Computed values

amorphous SiO2 with 4.1 Si-CH3 per nm², etch step (*O)3Si(CH3) + H2O(g) → (*O)2Si(CH3)(OH) + *OH (H2O breaking the Si-O back bond), at the Si that starts bonded to O at 1.61, O at 1.64, O at 1.66 and C at 1.84 Å, whose 1.66 Å bond breaks, 1.45 nm² cell | rev-vdW-DF2//r2SCAN+rVV10 (remark: not checked against measurements; one patch of a glass that a learned potential made; one site of one small amorphous model) | adsorption energy before reaction (negative if bound): -0.40 eV | reaction energy (from the separated reactants to the product, at the best site found): -1.36 eV
gas-phase reaction cyclo[CH2CH2CH2CH2CHCH] → chd + H2, chd: 1,3-cyclohexadiene | r2SCAN-D4//PBE0-D3(BJ) (remark: the same calculation in ωB97M-V missed its lab check on main-group barriers) | activation enthalpy at 298 K (one step): 229.1 kJ/mol
Pt(001)/P4mm-PbTiO3(001)/Pt(001) junction in short circuit, 17 cation planes thick, ending in PbO, fcc Pt strained to fit the film, abrupt single-domain model, with La in place of all the outermost cations at its top interface | PBEsol on r2SCAN+rVV10 geometries (remark: not checked against measurements; carriers spilled into the film in r2SCAN+rVV10, so barriers and fields reflect a pinned band edge, not the interface; a band edge is near the Fermi level in r2SCAN+rVV10, so carriers may spill into the film; such voltages were far off in lab checks, mostly with the wrong sign) | built-in voltage (top electron barrier minus bottom, at zero displacement field): -0.49 V
CH3NC adsorbed on the Si-terminated Mo5Si3(110) surface | rev-vdW-DF2 | shortest bond from adsorbate C to surface Mo: 1.97 Å | shortest bond from adsorbate N to surface Mo: 2.23 Å | longest C-N bond length within the adsorbate: 1.44 Å | C-H bond length within the adsorbate: 1.10 Å
two H sitting in one O vacancy of amorphous In-Ga-Zn oxide having In:Ga:Zn = 1:3:6, mean over sites | HSE (remark: a learned potential made the glass; not checked against measurements) | lowest single-hop barrier (charge 0, from two H on metals to one H on metal and a hydroxyl): 1.21 eV | lowest single-hop barrier (charge 0, H moves among the metals): 0.80 eV
amorphous In2O3, O atom (neighbours In at 2.04 Å (which has 3 O), In at 2.10 Å (5 O), In at 2.27 Å (5 O); 3.08 Å from the defect) at an O vacancy (charge +1; the missing O was bonded to 4 In; nearest metals In at 1.9 Å, In at 2.2 Å, In at 2.2 Å, In at 2.7 Å and In at 4.0 Å) | LAK on r2SCAN geometries (remark: not checked against measurements; a learned potential made the glass; it may ionize in a larger cell; this form is never the stable one in HSE06) | isotropic ¹⁷O hyperfine coupling: -38.6 MHz | principal ¹⁷O hyperfine value (smallest in size): -28.6 MHz | principal ¹⁷O hyperfine value (middle in size): -29.0 MHz | principal ¹⁷O hyperfine value (largest in size): -58.2 MHz
HCO adsorbed on a (0001) ruthenium surface already carrying 1.3 ethylcyclopentadienyl ligands per square nanometer, 1.59 nm² cell | rev-vdW-DF2 (remark: an adsorbed state may be short-lived) | shortest bond from adsorbate C to surface Ru: 1.97 Å | shortest bond from adsorbate O to surface Ru: 2.16 Å | C-H bond length within the adsorbate: 1.11 Å | C-O bond length within the adsorbate: 1.28 Å
P-doped amorphous SiO2 (PSG) with eight Si atoms for every P atom (simulation cell Si32P4O74), one H2 molecule, at one cell's bottleneck, in a ring of 6 Si and 6 O atoms, centred 2.15 Å from the nearest atom of the undisturbed glass, closest contact H to O 2.25 Å | r2SCAN+rVV10 (remark: the glass is a bond-switching model) | length of the hop over the barrier: 4.4 Å | largest net move of an atom of the glass in the hop over the barrier: 1.0 Å | barrier of that single hop from its shallower side (at coarser settings): 0.28 eV | barrier of that single hop from its deeper side (at coarser settings): 0.39 eV
aqueous conversion of [Bi(C3H4N2)(H2O)7]³⁺ (dodecahedral, singlet, ligand bound by 1 ring N, protonated at ring N) to [Bi(C3H4N2)(H2O)6]³⁺ (pentagonal bipyramidal, singlet, ligand bound by 1 ring N, protonated at ring N), balanced by liquid water; ligand, in any protonation state: pyrazole | r2SCAN-D4/SMD//B3LYP-D4 with no outer waters (remark: not checked against measurements) | standard Gibbs energy change at 25 °C: 14.3 kJ/mol
wurtzite GaN with Mg on 12.5% of the cation sites and compensating vacancies on 4.17% of the N sites, stress-free, one quasi-random Ga42Mg6N46 cell | r²SCAN (remark: not checked against measurements) | static permittivity perpendicular to c (at fixed strain): 9.93 | static permittivity along c (at fixed strain): 11.08
the aqueous equilibrium [MoO(OH)4]⁻ + HF ⇌ [MoOF(OH)3]⁻ + H2O | r2SCAN-D4/SMD//B3LYP-D4 with 12 explicit outer waters (remark: not checked against measurements, and ωB97M-V/SMD's mean absolute error on binding constants is 1.8 log units) | log10 of the equilibrium constant at 25 °C: 0.7
gas-phase dissociation Rh(NMe2)2 → Rh(NMe2) + NMe2 | B2GP-PLYP-D3(BJ)//ωB97X-D3(BJ) (remark: not checked against measurements) | bond dissociation energy at 0 K: 2.89 eV
amorphous In-Ga-Zn oxide (In:Ga:Zn = 2:1:1), In atom (with a share of the trapped electrons; neighbours O at 2.16, 2.18, 2.22 and 2.26 Å; nearest metal In at 2.80 Å; 3.87 Å from the defect) at interstitial H (charge -1; as a hydroxyl; nearest metals In at 2.6 Å, In at 2.7 Å, Zn at 2.8 Å, Ga at 2.8 Å and Zn at 3.2 Å) | LAK on r2SCAN geometries (remark: such values missed their lab check, which had only other elements; a learned potential made the glass; it may ionize in a larger cell; metals trap two of the electrons, and in HSE06 such forms are almost never as stable as charge +1) | quadrupole coupling C_Q of ¹¹⁵In: -298 MHz | field-gradient asymmetry η: 0.79
HF* dissociation into F* and H* on C-covered Mo(110) (11.6 C atoms nm⁻²), 1.12 nm² cell | optB88-vdW//rev-vdW-DF2 (remark: the same calculation in rev-vdW-DF2 missed its lab check on clean surfaces' barriers; the surface itself rearranges; the layer rearranges into a lower form than its reference; the layer has a lower arrangement that the search missed; counts from the reactant's rearranged layer; the search may have missed a lower arrangement of the layer; may include a further rebuilding of the surface) | reverse activation barrier from the separately adsorbed products: 2.23 eV
Zr2Si (space group I4/mcm), stoichiometric crystal | r2SCAN + transition-state theory with r2SCAN vibrations (remark: this method missed its lab check on diffusion in compounds; a lower path may exist) | Arrhenius activation energy at 300 °C of the net-transport (not tracer) diffusivity of Zr (in the basal plane): 5.58 eV | log10 of the net-transport (not tracer) diffusivity of Zr in cm²/s at 100 °C (in the basal plane): -75.4 | log10 of the net-transport (not tracer) diffusivity of Zr in cm²/s at 300 °C (in the basal plane): -49.1 | log10 of the net-transport (not tracer) diffusivity of Zr in cm²/s at 400 °C (in the basal plane): -41.8 | prefactor of the net-transport (not tracer) diffusivity of Zr (in the basal plane): 1 cm²/s | activation volume of the net-transport (not tracer) diffusivity of Zr (in the basal plane): 1.17 atomic volumes
the gas-phase reaction WO2I2 → WO2I + I | a collision-limit estimate on PBE0-D3(BJ) (remark: not checked against measurements) | log10 of an upper bound on the high-pressure rate constant in s⁻¹ (200 °C): -17.0 | log10 of an upper bound on the high-pressure rate constant in s⁻¹ (300 °C): -11.0 | log10 of an upper bound on the high-pressure rate constant in s⁻¹ (400 °C): -6.8
chlorine-passivated Si0.5Ge0.5(100)-(2×1) surface with a single Cl on every dimer atom, reaction Cl* + B2H6 → H* + B2H5Cl, 1.22 nm² cell | r2SCAN+rVV10 (remark: this method missed its lab check on barriers; a lower path may exist; one random arrangement of the alloy) | activation barrier (from the adsorbed state): 1.72 eV | transition-state energy (relative to the separated reactants): 1.53 eV
wurtzite AlN with Zn on 4.17% of the cation sites and Hf on 4.17% of the cation sites, stress-free, one quasi-random Al44Zn2Hf2N48 cell, uniform polarization reversal through the layered hexagonal structure | DFT-LDA (remark: not checked against measurements) | switching barrier: 175.2 meV per formula unit | energy of the reversed state relative to the start, with the dopants left in place: 2.9 meV per formula unit | spontaneous polarization (half the charge switched along c): 132.6 μC/cm²
aqueous Ga(OH)2(H2O)-AsH2 + H2SO4 reaction (Ga–As cleavage, GaAs cluster model), 3 further explicit waters, etchant at 1 mol/L, its parts already together, a path on which the metal first binds the new group | LC-ωPBE-D3(BJ)/SMD//B3LYP-D4 (remark: this method missed its lab check; includes the metal's uptake of water; the metal may hold too few waters) | Gibbs energy of the reactant complex relative to the separated reactants (25 °C): -37.1 kJ/mol | Gibbs energy of the first transition state relative to the separated reactants (H transfer, 25 °C): 7.5 kJ/mol | Gibbs energy of the first intermediate relative to the separated reactants (with the bond whole and no new group other than water on the metal, 25 °C): -18.8 kJ/mol | Gibbs energy of the second transition state relative to the separated reactants (Ga-O forms, 25 °C): -13.9 kJ/mol | Gibbs energy of the second intermediate relative to the separated reactants (with the bond whole and a new group other than water on the metal, 25 °C): -40.4 kJ/mol | Gibbs energy of the third transition state relative to the separated reactants (Ga-As breaks, 25 °C): -25.9 kJ/mol
a-Si2N2O (NH2: 1.7 nm⁻², OH: 3.4 nm⁻², NH: 3.4 nm⁻²), reaction O-H* + SiHCl3 → O-SiHCl2* + HCl, 1.18 nm² cell, gas at 10 Pa | transition-state theory on optB88-vdW//r2SCAN+rVV10 (remark: r2SCAN+rVV10 missed its lab check on sticking probabilities; its edge-sharing tetrahedra may be unusually reactive; one patch of a glass that a learned potential made; the slab has a lower form) | log10 of the reaction probability per collision (250 °C): -3.1
non-crystalline In–Ga–Zn oxide with [In]:[Ga]:[Zn] = 1:2:1, O atom (neighbours Ga at 1.80 Å (which has 3 O), Zn at 1.94 Å (4 O), In at 2.17 Å (6 O); 2.84 Å from the defect) at an O vacancy (charge +1; the missing O was bonded to 3 Ga; nearest metals Ga at 1.8 Å, Ga at 1.8 Å, Ga at 2.4 Å, Ga at 3.3 Å and Zn at 3.4 Å) | HSE06 on r2SCAN geometries (remark: a learned potential made the glass; this form is never the stable one in HSE06) | net s spin on the atom (in its PAW sphere): 0.005 electrons | net p spin on the atom (in its PAW sphere): 0.065 electrons
interstitial Ru in 42% H a-SiC:H, charge 0, mean over cells' lowest sites | r²SCAN (remark: this method missed its lab check; the glass is a bond-switching model) | distance from Ru to its nearest atom: 1.59 Å
XeF2 adsorbed on the hydroxylated α-Al2O3 (0001) surface (15.3 bridging OH nm⁻²), coverage 0.73 per nm², intact | HSE06-D3//r2SCAN+rVV10 (remark: not checked against measurements) | adsorption energy (negative if bound): -0.59 eV
layered hexagonal (held flat) AlN with Sc on 16.7% of the cation sites, with the dopants filling whole columns along c, stress-free, Al40Sc8N48 cell | r²SCAN (remark: not checked against measurements) | energy relative to the wurtzite phase: 176.0 meV per formula unit